Computed values

- Cu-Al compound Cu₄Al (I4/m, #87), (100) facet, 8.6 Å film: DFT (PBEsol) electronic density of states near the Fermi level (within about 0.2 eV) 0.268 states/eV per atom
- Y-Pd-Ag compound Y₃PdAg₂ (P4/mmm, #123): DFT (PBEsol) electronic density of states near the Fermi level (within about 0.2 eV) 0.720 states/eV per atom, VRH shear modulus G 30.71 GPa, VRH Young's modulus 82.00 GPa, elastic stiffness constant C11 116.2 GPa, elastic stiffness constant C12 69.03 GPa, elastic stiffness constant C13 64.86 GPa
- Hf-Mn-Ir compound Hf₂MnIr (P4/mmm, #123): DFT (PBEsol) (remark: doubtful) electronic density of states near the Fermi level (within about 0.2 eV) 0.253 states/eV per atom, average electron speed at the Fermi level 2.785 10⁵ m/s
- Nb4VMn5 (P4/mmm): DFT (PBEsol) electronic density of states near the Fermi level (within about 0.2 eV) 0.357 states/eV per atom
- Co-Al compound CoAl₁₂ (Im3̄, #204), (001) facet, 11.1 Å film: HSE06 hybrid DFT (remark: doubtful: the k-mesh, or the interpolation on it, may be too coarse) electronic density of states near the Fermi level (within about 0.2 eV) 0.327 states/eV per atom
- CaYIr2Ga (Imm2), (100) surface, 10.1 Å film: r2SCAN+D3(BJ) electronic density of states near the Fermi level (within about 0.2 eV) 0.447 states/eV per atom
- Ba-Au-Cu compound Ba₂AuCu (Fm3̄m, #225), (110) facet, 11.0 Å film: DFT (PBEsol) (remark: doubtful) electronic density of states near the Fermi level (within about 0.2 eV) 1.025 states/eV per atom
- tantalum chromium gallium carbide (TaCrGaC) (P3̄m1, #164), (112̄0) facet, 4.5 Å film: r2SCAN meta-GGA electronic density of states near the Fermi level (within about 0.2 eV) 0.478 states/eV per atom, spin polarization around the Fermi energy 25.56 %